| Formula | Symmetry | Case | Theory | Result |
|---|---|---|---|---|
| tantalum oxide Ta$_{2}$O$_{5}$ | C2/m | -1.5% (001) biaxial strain, out-of-plane dimension fixed | SevenNet-l3i5 (machine-learned potential) | strain-induced change in total energy 10.29 meV/atom; average in-plane stress (tensile positive) -8.242 GPa |
| GaAlSb2 | Cm | +3% uniaxial strain along [010], other dimensions held | PET-OMat-S+D3(BJ) (machine-learned potential) | strain-induced change in total energy 7.308 meV/atom; uniaxial tensile stress (negative in compression) 2.684 GPa |
| AlIn$_{4}$P$_{2}$Sb$_{3}$ | R3m | biaxial ε$_{∥}$ = +0.75%, (0001) plane | PBEsol | strain-induced change in total energy 1.017 meV/atom; average in-plane stress (tensile positive) 0.739 GPa |
| LiBSe$_{2}$ | P3m1 | biaxial ε$_{∥}$ = -1.5%, (0001) plane | LDA | strain-induced change in total energy 3.866 meV/atom; average in-plane stress (tensile positive) -2.385 GPa |